Simulation summary

Re5Os2B4 [R-3m] was studied in r2SCAN meta-GGA, where its ΔH_f equals -0.21 eV atom⁻¹.

MgV2O6 (magnesium vanadium oxide) [C2/m, #12] was studied in DFT (PBE), where its ΔH_f equals -2.46 eV atom⁻¹.

Within r²SCAN+U, NaMgCrF6 (sodium magnesium chromium fluoride) [C2, #5] is found to have a ΔH_f of -3.29 eV atom⁻¹.

MgHgTe2 (magnesium mercury telluride) [Pmc21, #26] was studied in r²SCAN+rVV10, where its ΔH_f equals -0.58 eV atom⁻¹.

Within r2SCAN meta-GGA, monoclinic Sc2O3 is found to have a ΔH_f of -3.79 eV atom⁻¹. Experiment gives Sc2O3 (C-type (bcc), Ia-3) a formation enthalpy of -1909 kJ/mol (298.15 K).

TcNi6Ga [P4/mmm] was studied in DFT (PBEsol), where its ΔH_f equals -0.15 eV atom⁻¹.

Within r²SCAN+U+rVV10, RbMnO4H4 [P-1, #2] is found to have a ΔH_f of -1.44 eV atom⁻¹.

Within r²SCAN+U, V3O4 [Cmmm] is found to have a ΔH_f of -2.33 eV atom⁻¹.

Gd2PdN2 (gadolinium palladium nitride) [I4/mmm, #139] was studied in DFT (PBE), where its ΔH_f equals -1.29 eV atom⁻¹.

Within HSE06 hybrid DFT, the Sr-Mg-Pb-Sn compound Sr3MgPbSn [Pmc21, #26] is found to have a ΔH_f of -0.61 eV atom⁻¹.

Ho3W2B10 [C2/m] was studied in DFT (PBE), where its ΔH_f equals -0.50 eV atom⁻¹.

Within r2SCAN meta-GGA, the Ca-Pt-Al compound CaPtAl [Pnma, #62] (no spin) is found to have a ΔH_f of -1.03 eV atom⁻¹.

Within PBE+D3, P2O2F4 [P21, #4] is found to have a ΔH_f of -2.24 eV atom⁻¹.

Within r²SCAN+rVV10, Tc2RbO3F3 [Fdd2, #43] is found to have a ΔH_f of -2.13 eV atom⁻¹.

Within DFT (PBEsol), LiAuO2 (lithium gold oxide) [C2/m, #12] is found to have a ΔH_f of -0.89 eV atom⁻¹.

Li2FeO3 (lithium iron oxide) [R-3c, #167] was studied in r2SCAN meta-GGA, where its ΔH_f equals -1.79 eV atom⁻¹.